Calculations on a neutral vacancy on the nitrogen sublattice in ZrMoN2 [P-6m2] (36-atom cell) with LDA yield a density of states within about 0.4 eV of the Fermi energy of 0.319 states/eV per atom.

With GGA-PBEsol, we obtain for the (001) Ag surface (16.0 Å film) a density of states within about 0.2 eV of the Fermi energy of 0.253 states/eV per atom.

Calculations on Al substituting for Ga (next to 3 As and 1 P) in In2Ga4PAs5 [Pmm2] (1 in 8) with PET-OMat-S (machine-learned potential) yield a substitutional energy of -0.34 eV.

Calculations on Sc2GaAl2N5 [Imm2] with AM05 (remark: doubtful: it includes the strain energy of another functional's geometry) yield a formation energy of -1.24 eV/atom.

With GGA-PBEsol, we obtain for Na6B2Se5S [P1] an electron band mass of 1.30 m_e.

Calculations on zinc-site copper in schafarzikite-type ZnSb2O4 (1 in 4) with GGA-PBE yield a total magnetization of the cell of 1 μB and a max. atomic spin moment ms of 0.621 μB.

With MACE-MPA-0 (machine-learned potential), we obtain for NbGe2 [P6_222] an atomic volume of 16.3 Å³/atom.

Calculations on willemite-II Si3N4 [I-43d] with HSE06@PBE yield a computed widest band gap in the vicinity of the Fermi level of 5.585 eV and a computed gap between the highest occupied and lowest unoccupied levels of 5.585 eV. In experiments on Si3N4 (amorphous), the band gap is 5.0 eV (approximate value).

Calculations on an atomically thin sheet of orthorhombic GeSe (2 layers) with rev-vdW-DF2 yield an energy of cleavage of 0.50 J m⁻².

With GGA-PBEsol, we obtain for the (11-20) surface of SrLa [P-6m2] (5.8 Å film) a work function of 2.64 eV.

Calculations on a neutral vacancy on the platinum sublattice in PtCuAl3 [P3m1] (30-atom cell) with GGA-PBE yield a mean outward relaxation of the nearest neighbours around the defect of -0.064 Å and a largest displacement of a host atom of 0.159 Å.

Calculations on the (001) MnP-type NiSi surface [Pnma] (5.5 Å film) with GGA-PBE yield a work function of 4.36 eV. Measurements on NiSi (Pnma) find a work function of 4.82 eV.

Calculations on TeSe5 [C2] with r2SCAN+D3(BJ) yield an average bond length from Te to its 2 closest atoms of 2.596 Å and an average bond length from Se to its 2 closest atoms of 2.434 Å.

Calculations on the (11-20) surface of InScZnO4 [R3m] (3.4 Å film) with PW91 (remark: doubtful: it includes the strain energy of another functional's geometry) yield a γ_surf of 0.96 J m⁻².

With LDA, we obtain for In2GaAs3 [I-4m2] an atomic volume of 25.6 Å³/atom.

Calculations on SnPtS2Se2 [Pm] with r²SCAN yield an electron band mass of 0.71 m_e.

Calculations on the (110) PbSnTe2 surface [P4/mmm] (9.6 Å film) with r²SCAN yield a γ_surf of 0.25 J m⁻².

Calculations on the neutral barium self-interstitial in NaCl-type BaS (32-atom cell) with GGA-PBEsol yield a largest displacement of a host atom of 0.454 Å.

With r²SCAN, we obtain for titanium-site vanadium (site 3 of 3) in HfTi3C2N2 [Pm] (1 in 12) a density of states within about 0.4 eV of the Fermi energy of 0.317 states/eV per atom.

Calculations on an atomically thin sheet of BiSbTe3 [R3m] (2 layers) with PBE+D3(BJ) yield an energy of cleavage of 0.47 J m⁻².

With SevenNet-0 (machine-learned potential), we obtain for the (001) TiO2-II surface [Pbcn] (7.4 Å film) a γ_surf of 1.02 J m⁻². In the lab, TiO2 (rutile, P42/mnm) shows a mean surface energy of 2.2 J/m² (anhydrous surface).

With GGA-PBE, we obtain for the (110) YScN2 surface [P4/mmm] (11.8 Å film) a γ_surf of 0.91 J m⁻².

With AM05, we obtain for silicon-site phosphorus (next to 1 Ge and 3 Si) in GeSi7 [P-43m] (1 in 28) a computed widest band gap in the vicinity of the Fermi level of 0.311 eV and a computed gap between the highest occupied and lowest unoccupied levels of 0.000 eV.

With GGA-PBE, we obtain for Au substituting for Hg in LiMgPdHg [F-43m] (1 in 8) a unit-cell parameter a of 6.503 Å, an average distance from the impurity site to the 8 nearest atoms of 2.790 Å and a lattice volume change on a per-atom basis of -0.775 %.